## orthorhombic W3Ni4Pt2 [Immm, no. 71], reactions: oxygen reduction, pH: 0
RPBE results
limiting potential of oxygen's reduction to water in RPBE: -0.69 V

## rhombohedral Pt8Cu3Ag5 [R-3m, no. 166], reactions: oxygen reduction, pH: 0
RPBE results
limiting potential of oxygen's reduction to water in RPBE: 0.52 V